Task: estimate the r2SCAN+rVV10 result for an isolated slab with 6 metal-atom layers built from bulk P42/nmc ZrO2 in the (101) orientation ((hkl) on the 3.6 × 3.6 × 5.2 Å cell, no adsorbates, 1 Ce replacing Zr per 45 Å² in-plane cell, dopants in the mid-film layers) (remark: not checked against measurements).
Answer: mean change on doping in the bond vectors of cation layer 1 (counted from the surface, mean of both faces) 0.06 Å, mean change on doping in the bond vectors of cation layer 2 (counted from the surface, mean of both faces) 0.06 Å and mean change on doping in the bond vectors of cation layer 3 (counted from the surface, mean of both faces) 0.08 Å